When polar orthorhombic (Pca21) Hf0.5Zr0.5O2 with Ge on 6.25% of the cation sites and Ce on 6.25% of the cation sites (stress-free, one quasi-random Hf14Zr14Ge2Ce2O64 cell, single domain, axis 1 the long one and 3 along the polarization as counted from fluorite) is calculated with r²SCAN (remark: not checked against measurements), the d33,f piezo coefficient of a clamped thin film (c-axis direction) is -4.85 pm/V.
We ran LDA on polar orthorhombic (Pca21) Hf0.5Zr0.5O2 with Ti on 12.5% of the cation sites (one Hf14Zr14Ti4O64 quasi-random supercell as a single-domain (001) film, equibiaxial strain of -2%, Voigt axes set with 1 on the long axis and 3 on the polarization vector counted from the fluorite structure) (remark: not checked against measurements) and found that its d33,eff of a clamped film along the film normal is -2.26 pm/V.
We ran LDA on wurtzite ZnO with Cd on 8.33% of the cation sites ((0001) film at +2% biaxial strain, one quasi-random Zn44Cd4O48 cell, single domain) (remark: the same calculation in r2SCAN+rVV10 missed its lab check) and found that its d33,eff of a clamped film along the film normal is 8.98 pm/V.
We ran r2SCAN+rVV10 on Pca2₁ HfO2 with La on 6.25% and V on 6.25% of the cation sites (fully relaxed, one Hf28La2V2O64 special quasirandom structure (SQS), single-domain, x_1 along the long axis and x_3 along P, with P referenced to fluorite) (remark: not checked against measurements; functionals disagree widely) and found that its d33,f piezo coefficient of a clamped thin film (c-axis direction) is -3.76 pm/V.
When Al,Cl-codoped polar orthorhombic Hf0.5Zr0.5O2 (Pca2₁) with Al on 6.25% of cation sites and Cl on 3.12% of anion sites (fully relaxed, one Hf15Zr15Al2O62Cl2 special quasirandom structure (SQS), single-domain, x_1 along the long axis and x_3 along P, with P referenced to fluorite) is calculated with HSE06 (remark: not checked against measurements), the d33,f piezo coefficient of a clamped thin film (c-axis direction) is -5.42 pm/V.
We ran r²SCAN on polar orthorhombic (Pca21) ZrO2 with Ga on 12.5% of the cation sites and compensating vacancies on 3.12% of the O sites (one Zr28Ga4O62 quasi-random supercell as a single-domain (111) film, equibiaxial strain of 0%, Voigt axes set with 1 on the long axis and 3 on the polarization vector counted from the fluorite structure) (remark: not checked against measurements; the polar phase is strongly distorted) and found that its d33,eff of a clamped film along the film normal is -2.60 pm/V.